[PBEsol] (100)-oriented monoclinic TiWNi4 surface (space group C2/m, No. 12), 15.4 Å slab: calculated band gap Eg = 0.00 eV
[PBEsol] (100)-oriented orthorhombic Cs2CuNbSe4 surface (space group Fddd, No. 70), 5.7 Å slab: calculated band gap Eg = 0.24 eV